Computed values

DFT (r2SCAN) run on VFe6Rh (space group P4/mmm) finished: Fe–Fe nearest-neighbor distance = 2.51 Å, closest V–Fe contact distance = 2.51 Å, closest Fe–Rh contact distance = 2.53 Å
DFT (r2SCAN) run on Rb3Ba2NpO6 (space group C2/m) finished: magnetic moment = 0.17 μB per atom
r2SCAN+rVV10 run on Ag2ZnSnTe4 (space group I-42m) finished: silver electric field gradient (Vzz) = -2.96 ×10²¹ V/m², ηQ(Ag) = 0.00, zinc electric field gradient (Vzz) = 0.47 ×10²¹ V/m², ηQ(Zn) = 0.00, magnitude of e²qQ/h at the Zn site = 1.37 MHz, highest zero-field quadrupole resonance frequency of the Zn nuclei = 0.412 MHz
hybrid DFT (HSE06) run on Na2RuNbO6 (space group P21/c) finished: theoretical minimum direct band gap = 1.46 eV
DFT (r2SCAN) run on Mg8Co (space group I4/mmm) finished: maximum spin moment within an atomic sphere = 1.63 μ_B
r2SCAN+rVV10 run on C17H14CuN3S (space group P-1) finished: closest H–C contact distance = 1.08 Å, closest N–C contact distance = 1.17 Å, C–C nearest-neighbor distance = 1.39 Å, closest C–S contact distance = 1.64 Å, closest N–Cu contact distance = 1.91 Å
r2SCAN+rVV10 run on C7H4Cu2N6 (space group P212121) finished: H 1s orbital occupancy per atom = 0.7, occupied H 1s band centre relative to the VBM = -7.09 eV
DFT (r2SCAN) run on YMg3In2 (space group C2/m) finished: elastic tensor component C11 = 97.1 GPa, elastic tensor component C12 = 35.4 GPa, elastic tensor component C13 = 21.1 GPa, elastic tensor component C22 = 93.9 GPa, elastic tensor component C23 = 32.9 GPa, elastic tensor component C33 = 83.7 GPa
DFT (r2SCAN) run on YRhAgIn (space group F-43m) finished: E_f = -0.52 eV/atom
DFT (r2SCAN) run on Gd3N2S (space group P-3m1) finished: real part of the relative permittivity at 633 nm = 2.0, dielectric loss factor ε″ at 633 nm wavelength = 2.1
r2SCAN+rVV10 run on Cs3RhO3 (space group Cmcm) finished: mean atomic volume = 24.8 Å³ per atom
DFT (r2SCAN) run on MoNiPt (space group Imm2) finished: real part of the relative permittivity at 633 nm = 2.7, dielectric loss factor ε″ at 633 nm wavelength = 36